Formula & System & Theory & Result \\
\hline
bare (10$\bar{1}$0) surface of GaN & ordered monolayer of the sulfonic acid C8H18O3S (R-SO3H → RSO3* + H*, R = octyl, H* on a surface anion), 2.43 molecules per nm², 2 per cell & rev-vdW-DF2 & number of gauche defects in the chains 0 per cell; ⟨N$_{bonds}$⟩ (molecule–surface) 2 per molecule; avg. bond length, adsorbate O to substrate Ga 1.99 Å \\
bare tetragonal SrTiO3(001), SrO-ended & ordered monolayer of the sulfonic acid C12H26O3S (R-SO3H → RSO3* + H*, R = dodecyl, H* on a surface anion), 4.95 molecules per nm², 3 per cell & rev-vdW-DF2 & number of gauche defects in the chains 0 per cell; ⟨N$_{bonds}$⟩ (molecule–surface) 4 per molecule; avg. bond length, adsorbate O to substrate Sr 2.74 Å \\